tetragonal Mg4CdTe5 (space group #82), gap: HSE06, wavelength: 589, thickness: 500 by r2SCAN with independent particles and HSE06's gap, where absorption reaches 1 per μm -> photon energy at which absorption reaches 1 per μm 2.98 eV
monoclinic In2V2O7 (space group #12) by r2SCANh -> computed least direct gap 1.65 eV, density 5.07 g/cm³, energy above competing phases 27 meV/atom